Computed values

Calculations on the band of the C-C stretch of CH bonded to two C and Zr (mixed with the bend of CH bonded to two C and Zr; the higher in wavenumber of 2 such; 2 modes per cell) at the reacting site after the step O-SiMe3* + ZrCp(NMe2)3 → O-Zr(C5H5)(NMe2)2* + SiMe3(NMe2) (earlier: SiMe3(NMe2) binds at O-H and loses NMe2 as HNMe2) on α-cristobalite SiO2(101) with 4.9 single silanols per nm² (1.6 nm² cell) with r²SCAN+rVV10 (remark: the product may have lower forms) yield an average length of the bonds undergoing the stretching vibration of 1.416 Å and a Cartesian harmonic force constant k coupling the two atoms along their bond of 29.0 eV/Å².